Simulation summary

Task: estimate the ωB97M-V//ωB97X-D3(BJ) result for gaseous MgCl(OSiMe3) (name: chloro(trimethylsiloxo)magnesium) (remark: not checked against measurements).
Answer: vertical ionization energy 9.80 eV, adiabatic ionization energy 8.96 eV, vertical electron affinity 0.27 eV, adiabatic electron affinity 0.77 eV and anion vertical detachment energy 1.66 eV

Task: estimate the RPBE//rev-vdW-DF2 result for CO adsorbed on Rh(211) (remark: the same calculation in rev-vdW-DF2 missed its lab check).
Answer: adsorption energy (negative if bound) -1.76 eV and formation energy (against CH4(g), H2O(g) and H2(g)) 0.96 eV

Q: What does transition-state theory on r²SCAN+rVV10 give for a single Cu adatom at a B-type step on Cu(111) (remark: this method missed its lab check on barriers; the prefactor is assumed, and may be tenfold off)?
A: The rate per path of descending the step by exchange (25 °C) is 4.6e+08 s⁻¹, the rate per path of descending the step by exchange (100 °C) is 2.5e+09 s⁻¹, the rate per path of descending the step by exchange (250 °C) is 1.7e+10 s⁻¹ and the rate per path of descending the step by exchange (400 °C) is 4.8e+10 s⁻¹.

Task: estimate the PBE0-D3(BJ)//ωB97X-D3(BJ) result for the gas-phase dissociative ionization e⁻ + BMe2(NMe2) → BMe2 + NMe2⁺ + 2 e⁻ (remark: not checked against measurements; a ground state's spin is unsure; the ion is taken intact, though it has a lower isomer).
Answer: thermochemical threshold energy at 0 K 13.77 eV

Q: What does HSE06 on r²SCAN geometries give for an O atom (bonded to 4 In; 2.94 Å from the defect) at an O vacancy (charge 0; the missing O was bonded to 2 In and 2 Ga; nearest metals Ga at 1.8 Å, In at 1.9 Å, Ga at 2.2 Å, In at 2.7 Å and Ga at 3.3 Å) in indium gallium oxide (amorphous, 3 In per 1 Ga) (remark: such values missed their lab check; a learned potential made the glass; it may ionize in a larger cell)?
A: The quadrupole coupling C_Q of ¹⁷O is 1.72 MHz.

Q: What does r²SCAN give for an In atom (bonded to 6 O; to 5 O without the defect; 3.95 Å from the defect) at an O vacancy holding one H (charge +1; as H on metal; the missing O was bonded to 4 In; nearest metals In at 2.2 Å, In at 2.3 Å, In at 2.5 Å, In at 2.7 Å and Zn at 2.9 Å) in amorphous In-Zn oxide (In:Zn = 5:1) (remark: not checked against measurements; a learned potential made the glass; without the cell's charged background, about 0.2 eV higher per unit of positive charge; with the core hole its sign may differ)?
A: The initial-state In 1s binding-energy shift (relative to its element's mean in the defect-free film) is 0.15 eV and the initial-state In 1s binding-energy shift (relative to the same atom without the defect) is -0.10 eV.

Task: estimate the r²SCAN+rVV10 result for wurtzite Zn0.67Mg0.33O with Se on 2.08% of the anion sites (stress-free, one quasi-random Zn32Mg16O47Se cell, single domain) (remark: not checked against measurements).
Answer: piezoelectric constant e33 1.48 C/m², piezoelectric constant e31 -0.64 C/m², piezoelectric constant e15 -0.47 C/m² and piezoelectric constant e31,f of a clamped film -1.47 C/m²

Task: estimate the DD-r²SCAN result for nitrogen at an interstitial site (Nᵢ) in Si (lowest-energy configuration for each charge state).
Answer: lowest principal value of the elastic dipole (positive if it expands the crystal) (charge 0) -8.7 eV, middle principal value of the elastic dipole (positive if it expands the crystal) (charge 0) 4.1 eV and highest principal value of the elastic dipole (positive if it expands the crystal) (charge 0) 13.0 eV

Task: estimate the scalar-relativistic r²SCAN result for the Xe–Cs pair (neutral atoms, isolated) (putative electronic ground state).
Answer: highest occupied orbital energy (0.35 Å apart) -3.74 eV, highest occupied orbital energy (0.4 Å apart) -3.51 eV, highest occupied orbital energy (0.45 Å apart) -4.57 eV, highest occupied orbital energy (0.5 Å apart) -7.61 eV, highest occupied orbital energy (0.6 Å apart) -5.06 eV and highest occupied orbital energy (0.7 Å apart) -3.81 eV

Task: estimate the r²SCAN+rVV10 result for the 2×1-reconstructed Si₀.₅Ge₀.₅(100) surface, one H on each dimer atom, after it has adsorbed 4.9 HCl per nm² (A = 1.23 nm² per surface cell) (remark: a rebuilt layer, which a real surface needn't reach; from a provisional projection; one random arrangement of the alloy).
Answer: mean Cl-Si ICOHP (added Cl bonded to 1 Si) -7.27 eV and mean Cl-Si bond order ICOBI (added Cl bonded to 1 Si) 0.90

Task: estimate the rev-vdW-DF2 result for an ordered monolayer of the silanetriol C4H12O3Si (O-H* + R-Si(OH)3 → O-Si(OH)2R* + H2O, R = butyl) on β-Si3N4(0001) with 6.0 OH and 6.0 NH per nm² (remark: this kind of calculation missed its lab check; the silanes aren't cross-linked).
Answer: packing density with the lowest energy per molecule (out of 2 and 4) 2.00 molecules/nm²

Q: What does r²SCAN+rVV10 give for a shorted capacitor of tetragonal (P4mm) BaTiO3 (001) between TiN(001) electrodes (16 cation planes thick, ending in TiO2 below and BaO above, rock-salt TiN strained to fit the film, abrupt single-domain model) (remark: not checked against measurements; the electrode is strained by up to 6.1%; carriers spilled into the film in r2SCAN+rVV10, so barriers and fields reflect a pinned band edge, not the interface; rough, as the potential in the film isn't linear)?
A: The difference between the polarities in the two interfaces' mean electron barrier (polarized up minus down) is 0.17 eV.

Task: estimate the DLPNO-CCSD(T)/CBS//B3LYP-D4 plus ωB97M-V/SMD solvation result for the aqueous oxidation of the Ge-Si bond of Ge(SiH3)(OH)2-SiH3 (a cluster model of SiGe) by HO2⁻ (no further explicit waters, etchant at 1 mol/L, an alternative to the lowest path found, multistep oxidation) (remark: this method missed its lab check; with so few waters the separated reactants lie too high, so the etchant seems too reactive; ωB97M-V's barriers for Ge and SiGe are far above those from measured etch rates).
Answer: Gibbs energy barrier at 25 °C (largest rise from the reactants or any minimum reached first) 27.7 kJ/mol

Task: estimate the r²SCAN+rVV10 result for a shorted capacitor of tetragonal (P4mm) BaTiO3 (001) between O-ended RuO2(110) electrodes (11 cation planes thick, ending in BaO, rutile RuO2 strained to fit the film, single domain, planes counted from the interface that the polarization points away from) (remark: not checked against measurements; an interface reacted).
Answer: density of states at the Fermi level in cation plane 1 0.025 per eV per cation, density of states at the Fermi level in cation plane 2 0.0035 per eV per cation, density of states at the Fermi level in cation plane 3 0.00015 per eV per cation, density of states at the Fermi level in cation plane 4 0.00012 per eV per cation, density of states at the Fermi level in cation plane 5 2.7e-06 per eV per cation and density of states at the Fermi level in cation plane 6 1.6e-05 per eV per cation

Task: estimate the HSE06 result for interstitial P in MgO [Fm-3m] (remark: a lower state may be missing; the guest may have taken a host atom's site; the host's gap may be too narrow; this method missed its lab check).
Answer: transition level above valence band (-1/-3) 5.92 eV and transition level below conduction band (-1/-3) 0.62 eV

Q: What does r²SCAN+rVV10 give for pyridine adsorbed on fluorinated monoclinic HfO2(-111), with 18.3 F per nm² (coverage 0.76 per nm², intact) (remark: the surface is metastable, as it has a lower form; a bond of the surface opens)?
A: The net Bader charge on the adsorbate is 0.16 e and the vacuum level shift on adsorption is -1.02 eV.

Task: estimate the B2GP-PLYP-D3(BJ)//ωB97X-D3(BJ) result for the gas-phase ion-pair formation e⁻ + Nb(NtBu)H → NbH⁻ + NtBu⁺ (rearranged) + e⁻ (remark: not checked against measurements; a ground state's spin is unsure; spin-contaminated).
Answer: thermochemical threshold energy at 0 K 11.13 eV

Task: estimate the harmonic transition-state theory on rev-vdW-DF2 result for the formation of SiI₂* and iPr-AMD* from SiI₂N(C(CH₃)(NCH(CH₃)₂))(CH(CH₃)₂)* on δ-Ni₂Si(100) terminated by nickel (unit cell edges b < a < c) (iPr-amd: N,N'-diisopropylacetamidinate) (remark: this method missed its lab check on barriers; a bond is so stretched that an adsorbate may be little more than its pieces).
Answer: log10 of the backward rate constant in s⁻¹ (300 °C, per site at unit coverages) 1.7

Task: estimate the DD-r²SCAN result for a substitutional vanadium impurity at the silicon site in 4H-SiC [P6₃mc] (at the k site of Si, total magnetic moment 0 μ_B for q = +1 and 1 μ_B for q = 0) (remark: such barriers missed their lab check, and real ones can be far lower).
Answer: classical capture barrier from the configuration-coordinate curves (hole capture at charge 0) 0.54 eV and Marcus capture barrier (hole capture at charge 0) 0.49 eV

Q: What does rev-vdW-DF2 give for the reaction AlCl* → Al* + Cl* on Co(0001)?
A: The Al-Cl distance in the transition state (breaking bond) is 2.39 Å, the magnitude of the transition state's imaginary frequency (rigid slab) is 27 cm-1, the net Bader charge on the adsorbate in the transition state is 0.42 e and the zero-point correction to the forward barrier is -0.02 eV.

Task: estimate the ωB97M-V//ωB97X-D3(BJ) result for the gas-phase dissociation NO → N + O (remark: not checked against measurements).
Answer: bond dissociation energy at 0 K 6.56 eV

Task: estimate the spin-polarized r²SCAN+rVV10 on geometries relaxed without spin result for a shorted capacitor of wurtzite ZnO (0001) between Pt(111) electrodes (8 cation planes thick, fcc Pt strained to fit the film, abrupt single-domain model) (remark: the same calculation in HSE06 missed its lab check; carriers spilled into the film in r2SCAN+rVV10, so barriers and fields reflect a pinned band edge, not the interface).
Answer: electron barrier (interface that the polarization points away from) -0.12 eV, electron barrier (interface that the polarization points toward) 0.52 eV, hole barrier (interface that the polarization points away from) 1.31 eV and hole barrier (interface that the polarization points toward) 0.67 eV

Q: What does r²SCAN+rVV10//rev-vdW-DF2 give for the surface reaction MoO₂(ads) → MoO(ads) + O(ads) on the Mo/N-terminated (001) plane of β-Mo₂N (remark: this method puts whole depositions too far uphill)?
A: The reaction energy (each species adsorbed separately) is 1.67 eV.

Task: estimate the r²SCAN result for a Ga atom (neighbours O at 1.82, 1.83, 1.85 and 1.88 Å; nearest metal Ga at 3.11 Å; 4.9 Å from the defect) at an O vacancy (charge +1; the missing O was bonded to 1 In, 1 Ga and 2 Zn; nearest metals Zn at 2.2 Å, Ga at 2.3 Å, In at 2.5 Å, Zn at 2.7 Å and Zn at 2.9 Å) in amorphous In-Ga-Zn oxide (In:Ga:Zn = 1:1:2) (remark: not checked against measurements; a learned potential made the glass; this method's Ga and In couplings were 30 to 70% too small in two measured radicals; the isotropic part lacks core polarization; this form is never the stable one in HSE06).
Answer: isotropic ⁶⁹Ga hyperfine coupling 44.4 MHz, principal ⁶⁹Ga hyperfine value (smallest in size) 42.6 MHz, principal ⁶⁹Ga hyperfine value (middle in size) 42.8 MHz and principal ⁶⁹Ga hyperfine value (largest in size) 47.8 MHz

Q: What does LDA give for a (100) superlattice of rutile TiO2 and ZrO2 (1 and 3 cation planes in turn, stress-free, space group P2, the ideal rutile cell's axes, single domain at 0 K and fixed strain) (remark: the same calculation in r2SCAN+rVV10 missed its lab check; the cell is polar, so this may be a frozen ferroelectric's response; undoped rutile TiO2 comes out much too soft)?
A: The permittivity between fields of ±1 MV/cm (normal to the layers) is 36.7, the polarization induced by 1 MV/cm (normal to the layers) is 3.16 μC/cm² and the energy density stored at 1 MV/cm (normal to the layers) is 1.58 J/cm³.

Task: estimate the r²SCAN result for interstitial N in β-Ga2O3 [C2/m] (net spin 2 μB at charge +1 and 1 μB at charge 0, in a metastable form at charge +1) (remark: such energies were too low in their lab check).
Answer: vertical emission energy if radiative (electron capture at charge +1) 0.34 eV and vertical photoionization energy (electron release from charge 0) 2.81 eV

Q: What does LAK on r²SCAN geometries give for an O atom (bonded to 2 Ga and 1 Zn; to 2 Ga and 2 Zn without the defect; 3.94 Å from the defect) at an O vacancy (charge +2; the missing O was bonded to 1 In, 1 Ga and 1 Zn; nearest metals In at 2.2 Å, Ga at 2.5 Å, Zn at 2.7 Å, Zn at 3.0 Å and Ga at 3.8 Å) in a-InGaZnO (In:Ga:Zn = 1:3:2) (remark: such values missed their lab check; a learned potential made the glass; includes a lasting rearrangement of the glass; the sign means little, as η is near 1)?
A: The quadrupole coupling C_Q of ¹⁷O is -4.30 MHz.

Q: What does r²SCAN ΔSCF on r²SCAN+rVV10 geometries give for a surface Si atom (bonded to 4 Ni and Si, and to I of the adsorbate; level with the adsorbate-free surface's top heavy atom; one of 2 alike) beside intact adsorbed SiH2I2 on pristine (010) facet of Pnma NiSi (smallest lattice constant b) (adsorbed at an areal density of 0.89/nm²) (remark: its lab check passed, but had no case like this; the thin slab distorts; the surface is metastable, as it has a lower form; partly dissociated, with a bond stretched by over 18%; at best metastable, as a reacted form is lower)?
A: The core-level Si 2p3/2 binding energy (from the Fermi level, calibrated to one measured line) is 99.64 eV, the core-level Si 2p3/2 binding-energy shift (relative to the substrate's own line) is 0.08 eV, the initial-state part of the Si 2p3/2 shift (relative to the substrate's own line) is 0.14 eV and the final-state (screening) part of the Si 2p3/2 shift (relative to the substrate's own line) is -0.06 eV.

Task: estimate the scalar-relativistic r²SCAN result for the Ni–Sb pair (neutral atoms, isolated) (for the lowest-energy unrestricted determinant found).
Answer: net number of unpaired spins (2.2 Å apart) 3

Q: What does a collision-limit estimate on CCSD(T)//PBE0-D3(BJ) give for the gas-phase reaction B(NH2)(NMe2)2 → B(NH2)(NMe2) + NMe2 (remark: not checked against measurements)?
A: The log10 of an upper bound on the high-pressure rate constant in s⁻¹ (200 °C) is -30.1, the log10 of an upper bound on the high-pressure rate constant in s⁻¹ (300 °C) is -21.3 and the log10 of an upper bound on the high-pressure rate constant in s⁻¹ (400 °C) is -15.1.

Task: estimate the optB88-vdW//r²SCAN+rVV10 result for the reaction Mo(CO)6 → Mo(CO)5* + CO* on clean Pt(111) surface (slab cell with a surface area of 1.07 nm²) (remark: r2SCAN+rVV10 missed its lab check on barriers; its electronic state is in doubt).
Answer: transition-state energy (relative to the separated reactants) -2.05 eV

Task: estimate the r²SCAN-D4//ωB97X-D3(BJ) result for TiO(OH) → TiO + OH (gas phase) (remark: not checked against measurements).
Answer: bond dissociation energy at 0 K 4.54 eV